Calculated properties

Compound  Space group  Theory  Result
Cs3 Pa1 Sc2 Se6  C2/m, #12  r²SCAN+rVV10  density of states at the Fermi energy including spin-orbit interaction 0.51 per eV per atom
B4 Ru4 Yb1  I4$_1$/acd, #142  r²SCAN  density of states at the Fermi energy including spin-orbit interaction 0.96 per eV per atom
Cr1 Cu2 Pt8  C2/m, #12  r²SCAN  density of states at the Fermi energy including spin-orbit interaction 0.88 per eV per atom; cohesive energy including spin-orbit coupling 4.94 eV per atom
La2 Pt2 Si1  Immm, #71  r²SCAN  density of states at the Fermi energy including spin-orbit interaction 0.43 per eV per atom; cohesive energy including spin-orbit coupling 5.64 eV per atom
Ge1 Ir1 Zn1  P4/nmm, #129  r²SCAN  density of states at the Fermi energy including spin-orbit interaction 0.29 per eV per atom
Au4 Ti1 Zn5  P4/mmm, #123  r²SCAN  density of states at the Fermi energy including spin-orbit interaction 0.28 per eV per atom
LaPdAuGe2  I-4m2  r²SCAN  density of states at the Fermi energy including spin-orbit interaction 0.36 per eV per atom
Cu4 Sb2 Sr1  R$\bar{3}$m, #166  r²SCAN  density of states at the Fermi energy including spin-orbit interaction 0.27 per eV per atom
Na1 O8 Pu3 Rb4  R$\bar{3}$m, #166  r²SCAN  density of states at the Fermi energy including spin-orbit interaction 0.53 per eV per atom
Ag15AuIn4  P4/mmm  r²SCAN  density of states at the Fermi energy including spin-orbit interaction 0.29 per eV per atom
Ga3 La2 Rh4 Sn1  P$\bar{4}$m2, #115  r²SCAN  density of states at the Fermi energy including spin-orbit interaction 0.52 per eV per atom
Al4 Ir2 Rh1 Ti1  R$\bar{3}$m, #166  r²SCAN  density of states at the Fermi energy including spin-orbit interaction 0.42 per eV per atom; cohesive energy including spin-orbit coupling 5.53 eV per atom
Pt2 Sr1 Zn3  P6/mmm, #191  r²SCAN  density of states at the Fermi energy including spin-orbit interaction 0.33 per eV per atom
Mg2PdPt9  P4/mmm  r²SCAN  density of states at the Fermi energy including spin-orbit interaction 0.85 per eV per atom
Hf3 Pt12 Sc1  P4/mmm, #123  r²SCAN  density of states at the Fermi energy including spin-orbit interaction 0.27 per eV per atom; cohesive energy including spin-orbit coupling 6.37 eV per atom
Hf6 Pt1 Se2  P$\bar{6}$2m, #189  r²SCAN  density of states at the Fermi energy including spin-orbit interaction 0.44 per eV per atom